CuCd$_2$GaTe$_4$ (space group I$\bar{4}$), carriers: holes / HSE06 with spin-orbit coupling where it matters, averaged at 300 K, over all directions / HSE06 mean hole effective mass m$_h$* 0.46 mₑ
MgTe (magnesium telluride) (space group F$\bar{4}$3m) / HSE06 with spin-orbit coupling where it matters, averaged at 300 K, over all directions / HSE06 mean hole effective mass m$_h$* 0.92 mₑ
Ag2MgSiTe4 (space group I-4), carriers: holes / HSE06 with spin-orbit coupling where it matters, averaged at 300 K, over all directions / HSE06 mean hole effective mass m$_h$* 0.61 mₑ
LuAlO3 (space group Pnma) / HSE06 with spin-orbit coupling where it matters, averaged at 300 K, over all directions / HSE06 mean hole effective mass m$_h$* 2.25 mₑ
BeGeP$_2$ (space group I$\bar{4}$2d) / HSE06 with spin-orbit coupling where it matters, averaged at 300 K, over all directions / HSE06 mean hole effective mass m$_h$* 0.44 mₑ
Cu2InBS4 (space group I-4) / HSE06 with spin-orbit coupling where it matters, averaged at 300 K, over all directions / HSE06 mean hole effective mass m$_h$* 1.26 mₑ
CuHgInTe$_3$ (space group Cm) / HSE06 with spin-orbit coupling where it matters, averaged at 300 K, over all directions / HSE06 mean hole effective mass m$_h$* 0.39 mₑ
InSbSe (space group Pnma) / HSE06 with spin-orbit coupling where it matters, averaged at 300 K, over all directions / HSE06 mean hole effective mass m$_h$* 0.53 mₑ
InGaSe$_3$ (space group P6$_1$) / HSE06 with spin-orbit coupling where it matters, averaged at 300 K, over all directions / HSE06 mean hole effective mass m$_h$* 2.29 mₑ
AgZn$_2$GaSe$_4$ (space group I$\bar{4}$2m) / HSE06 with spin-orbit coupling where it matters, averaged at 300 K, over all directions / HSE06 mean hole effective mass m$_h$* 0.75 mₑ
Cu2HgSiS4 (space group Pmn21) / HSE06 with spin-orbit coupling where it matters, averaged at 300 K, over all directions / HSE06 mean hole effective mass m$_h$* 1.05 mₑ
Cu$_2$ZnSnTe$_2$Se$_2$ (space group C2), carriers: holes / HSE06 with spin-orbit coupling where it matters, averaged at 300 K, over all directions / HSE06 mean hole effective mass m$_h$* 0.38 mₑ
Cu$_2$ZnSiTe$_2$Se$_2$ (space group C2) / HSE06 with spin-orbit coupling where it matters, averaged at 300 K, over all directions / HSE06 mean hole effective mass m$_h$* 0.52 mₑ
InGaBr3 (space group P21/c) / HSE06 with spin-orbit coupling where it matters, averaged at 300 K, over all directions / HSE06 mean hole effective mass m$_h$* 1.45 mₑ
Ag$_2$Ga$_2$Se$_3$S (space group C2) / HSE06 with spin-orbit coupling where it matters, averaged at 300 K, over all directions / HSE06 mean hole effective mass m$_h$* 0.64 mₑ
BaCdP (space group C2/m) / HSE06 with spin-orbit coupling where it matters, averaged at 300 K, over all directions / HSE06 mean hole effective mass m$_h$* 1.41 mₑ